DFT results

SnSSe (Se-Sn-S from the top) on ZrSe2 halfway between AbC AbC and AbC BcA stacking, stacking notation starts at the bottom, capitals mark anions, common in-plane lattice imposed on the layers / rev-vdW-DF2 (remark: not checked against measurements; rough, as the gap is nearly or fully closed; sensitive to the choice of valence shells) / relative stacking energy (AbC AbC taken as zero) 32.14 meV per unit cell / perpendicular distance between facing atomic planes of neighbouring layers 3.065 Å
HfSSe on SnS2 with the S plane at the interface (S-Hf-Se upward), AbC BcA stacking, stacking notation starts at the bottom, capitals mark anions, common in-plane lattice imposed on the layers / HSE06-D3(BJ) on r2SCAN+rVV10 geometries (remark: not checked against measurements; sensitive to the layer spacing, which this method didn't relax) / relative stacking energy (AbC AbC taken as zero) 19.57 meV per unit cell